Computed values

Compound & Space group & Case & Method & Remark & CBM depth below vacuum [eV] \\
\hline
bismuth orthoborate & P2$_1$/c, no. 14 & (100) surface plane, 12.4 Å slab & r²SCAN+D3(BJ) & - & 1.84 \\
ordered In$_{0.25}$Ga$_{0.75}$P$_{0.25}$As$_{0.75}$ & P1, no. 1 & (010) surface plane, 8.1 Å slab & DFT-HSE06 & - & 3.72 \\
manganese mononitride & I4/m, no. 87 & (110) surface plane, 10.5 Å slab & HSE12 & doubtful & 5.64 \\
NbAgRb$_2$S$_4$ & Fddd, no. 70 & (010) surface plane, 13.5 Å slab & DFT-PBEsol & - & 3.16 \\
Tl$_2$MgCl$_4$ & C2/m, no. 12 & (110) surface plane, 10.8 Å slab & vdW-DF-C09 & - & 2.44 \\
BiCaO$_2$I & Cmcm, no. 63 & (110) surface plane, 15.7 Å slab & DFT-r2SCAN & - & 2.10 \\
SnZrS$_4$ & C2/c, no. 15 & isolated sheet, layer number N = 1 & HSE06+D3 & - & 5.51 \\
K$_2$TiBr$_4$I$_2$ (001) & C2/m & d$_{slab}$ = 12.5 Å & TPSS & - & 4.64 \\